Computed values

one-shot HSE06 on r²SCAN+rVV10 orbitals and geometries run on a free-standing (100) film of 8 cation layers cut from polar orthorhombic (Pmn21) HfO2, indexed on a 3.4 × 5.1 × 3.8 Å cell, with 3 H2O taken up on each face per 39 Å² cell (remark: not checked against measurements; sensitive to the arrangement of H; the k-mesh can miss a band edge) finished: ionisation energy (mean of both faces) = 6.82 eV, electron affinity χ (two-surface average) = 1.08 eV, computed band gap (counting any surface states) = 5.73 eV
one-shot HSE06 on r²SCAN+rVV10 orbitals and geometries run on T-phase (P42/nmc) Hf0.5Zr0.5O2 (101) film with 6 layers of metal ions and vacuum on both sides, indexed on a 3.6 × 3.6 × 5.2 Å cell, Hf and Zr in alternate planes, with 2 H2O taken up on each face, doped with 2 N for O and 1 O vacancy per 45 Å² cell, dopants in the middle layers (remark: not checked against measurements; sensitive to the arrangement of H; the k-mesh can miss a band edge) finished: ionization energy of the face with the higher pre-doping vacuum level = 6.54 eV, IE on the side of the slab with the lower vacuum level before doping = 6.86 eV, EA at the face with the higher vacuum level prior to doping = 2.01 eV, χ at the face whose vacuum level was lower before doping = 2.33 eV, computed band gap (counting any surface states) = 4.53 eV